[r²SCAN] beryllium-doped GaAs with a dopant concentration of 10^16.4 cm⁻³, annealed at 400 °C after growth at 500 °C, an anion share of 0.5 and a hydrogen partial pressure of 10^−1 bar: log₁₀(p/cm⁻³) = 16.39, thermodynamic supersaturation = -1.13 eV
[DFT-r2SCAN] Ir7Al (space group Fm-3m, cubic), interstitial H atom (H(i)): Eb of one added H atom = -0.75 eV, volume occupied by a single inserted H atom = 2.6 Å^3, net spin moment change of the simulation cell after inserting one hydrogen atom = 0.00 μ_B
[PET-MAD corrected by r²SCAN+rVV10, by classical dynamics] Tl2CuRhCl6 (space group R3), element: Cu, temperature: 600, vacancies: 0: log₁₀ of the 600 K Cu self-diffusivity D* (defect-free lattice, may be an upper limit) = -4.90 log₁₀ of cm²/s, log σ_ion (or upper bound) for Cu in the ideal lattice from DFT-corrected MLIP MD at T = 600 K = -0.73 S/cm, activation energy of copper self-diffusion in the defect-free crystal from molecular dynamics with a DFT-corrected interatomic potential = 0.17 eV
[r²SCAN] 10^19.3 cm⁻³ Ga-doped GeO2 from growth at 900 °C and anion share 1: acceptor level EA = 0.112 eV
[r²SCAN+rVV10] Mo2SCl2 (space group Cmcm): E_f = -1.06 eV atom⁻¹
[DFT-r2SCAN] Ti3V2Ga3 (space group P63/mcm, hexagonal): E_f = -0.45 eV atom⁻¹
[DFT-r2SCAN] PbFCl-type CaHCl (space group P4/nmm), face: (0 0 1): average surface energy γ_avg of the Wulff particle = 0.28 J/m2, dominant facet family's share of the equilibrium crystal shape (ECS) area = 66 %, degree of flatness of the equilibrium particle shape = 4.14, elongation of the equilibrium morphology = 1, equilibrium crystal shape (ECS) sphericity Ψ = 0.68, energy of formation of a 5 nm nanocrystal = -1.697 eV atom⁻¹
[DFT-PBEsol] BiOF (bismuth oxyfluoride) (space group P-43m, cubic): calculated direct band gap = 2.83 eV; vs measured: BiOF (P4/nmm): band gap = 3.64 eV
[DFT-HSE06] CsK2NaV2O6F2 (space group P-3m1, trigonal): calculated direct band gap = 5.44 eV
[DFT-r2SCAN] Zn3AsI3 (space group Amm2): calculated density = 4.99 g/cm³, energy relative to competing phases = 6 meV per atom, atomisation energy per atom = 2.12 eV atom⁻¹
[DFT-r2SCAN] KBi2CuS4 (space group R3m, rhombohedral): calculated direct band gap = 0.36 eV
[DFT-r2SCAN] LiDySe2 (space group R-3m, rhombohedral), (10-14)-oriented surface: surface energy σ = 0.46 J/m2